r2SCAN predicts that the (10-11) surface of Fe8Al in R-3 has a surface energy of 2.50 J/m².

r2SCAN+rVV10 gives MnRhBi3(010) surface in No. 65 a surface energy of 0.27 J/m².

r2SCAN predicts that the (421) surface of Ti4MnGa3 in P4/mmm has a surface energy of 1.79 J/m².

r2SCAN predicts that the (111) surface of Ba2BiSbO6 in Fm-3m (another cut) has a surface energy of 1.36 J/m².

r2SCAN+rVV10 predicts that the (001) surface of Na2Mg(SO3)2·2H2O in P-1 has a surface energy of 0.27 J/m².

r2SCAN predicts that Na2CdSiO4(110) surface in No. 121 (remark: may be polar) has a surface energy of 1.66 J/m².

r2SCAN+U gives α-Mn2SiO4(010) surface a surface energy of 0.84 J/m².

r2SCAN predicts that the (01-1) surface of Ca2MnNbO6 in P1 has a surface energy of 1.20 J/m².

r2SCAN predicts that ZnZrN2(211) surface in No. 141 has a surface energy of 1.34 J/m².

r2SCAN predicts that Co6PdPt(104) surface in No. 123 has a surface energy of 2.00 J/m².

r2SCAN gives the (24-1) surface of Fe7As17 in C2/m a surface energy of 0.79 J/m².

r2SCAN predicts that the (221) surface of Mn3Si in Pm-3m has a surface energy of 1.92 J/m².

In experiments on Ge (Fd-3m), the surface energy is 1.06 J/m² ({111} implied). r2SCAN predicts that Ge(211) surface has a surface energy of 1.25 J/m².

r2SCAN predicts that Li2S(01-11) surface in No. 164 (remark: perhaps lowered by a distortion) has a surface energy of 0.29 J/m².

r2SCAN predicts that the (01-12) surface of BaPd6TiSe2S6 in R-3 has a surface energy of 0.69 J/m².

r2SCAN predicts that LiSr6Ca4Cr6O26(01-11) surface in No. 147 has a surface energy of 0.68 J/m².

r2SCAN+rVV10 predicts that LiV3Te4(11-20) surface in No. 194 has a surface energy of 0.71 J/m².

PBEsol gives LuMnCoSi2(102) surface in No. 129 a surface energy of 2.28 J/m².

r2SCAN gives TiMnRu2(110) surface in No. 225 a surface energy of 2.40 J/m².

PBEsol predicts that FeCoB(100) surface in No. 69 has a surface energy of 3.29 J/m².

r2SCAN gives Sc3SiB4(10-13) surface in No. 187 a surface energy of 1.91 J/m².

r2SCAN+rVV10 predicts that Mn3SbAs(11-20) surface in No. 156 has a surface energy of 0.78 J/m².

r2SCAN predicts that LiCuMnSe2(01-11) surface in No. 156 (remark: may be polar) has a surface energy of 0.39 J/m².

r2SCAN gives the (211) surface of Y2FeRu in I4/mmm a surface energy of 1.25 J/m².